r2SCAN's harmonic phonons, and in part a learned potential's expansion of a structure that it relaxed and DFT didn't run on BaZn(BO₃)F in P-6 finished: band-gap ZPR with r2SCAN phonons = -585 meV, zero-point plus thermal band-gap renormalisation at room temperature (r²SCAN phonons) = -865 meV, slope of E_g(T) near 300 K with phonons from r2SCAN = -1.502 meV/K